Calculations on Y6NS5 (C2/m) with DFT (r2SCAN) yield an interband part of Im ε(ω) at a photon energy of 3 eV of 1.6 and an interband part of Im ε(ω) at a photon energy of 5 eV of 4.6.

With hybrid DFT (HSE06), we obtain for KMgCrF6 (P-31c) a theoretical band gap of 6.01 eV.

Calculations on Ba2Sc2O5 (Pnma) with DFT (r2SCAN) yield a pressure derivative of the band gap of -9.3 meV/GPa, a theoretical V(dE_g/dV) of 1.00 eV, a theoretical volume deformation potential of the minimum direct band gap of 1.00 eV and a bulk modulus under hydrostatic loading of 108 GPa.

With DFT (r2SCAN), we obtain for Ti10CoSb5 (I422) a nearest-neighbour bond length d(Co–Sb) of 2.61 Å, a closest Ti–Ti contact distance of 2.61 Å, a nearest-neighbour bond length d(Ti–Co) of 2.71 Å and a nearest-neighbour bond length d(Ti–Sb) of 2.75 Å.

Calculations on ScPt2In (P63/mmc) with DFT (r2SCAN) yield an average volume per atom of 18.6 Å³ per atom.

Calculations on Ca5Ga6O14 (Cmc2_1) with DFT (r2SCAN) yield a K/G of 2.57, a compressional wave velocity of 6.24 km/s, a shear wave velocity of 3.16 km/s, a mean sound velocity vm of 3.54 km/s, a ΘD of 442 K and a glass limit of κ_lat of 1.2 W/(m·K).

With r2SCAN+rVV10 shifted to the HSE06 gap, we obtain for SrAl2Sb2 (R-3m) a RI at 589 nm (polarization ⊥ c) of 4.20 and a refractive index along the c axis at 589 nm of 4.39.

With r2SCAN+rVV10, we obtain for RbCdPuBr6 (P-31c) a density-of-states mass of conduction electrons of 11 m0, an effective density of states at the conduction band edge at 300 K of 9.6e+20 per cm³, a CB1–CB2 separation within the CBM spin channel of 0.00 eV, an absolute energy difference between the majority- and minority-spin conduction band edges of 1.34 eV, a density-of-states mass md* for holes of 22 m0 and an effective density of states in the valence band at 300 K of 2.6e+21 per cm³.